Computed values

With r²SCAN, we obtain for a (105) slab of MnCo4Al5 (space group P4/mmm) a vacuum work function of 4.70 eV. Calculations on a (310) slab of antiperovskite Fe3PtN with r²SCAN yield a vacuum work function of 4.24 eV.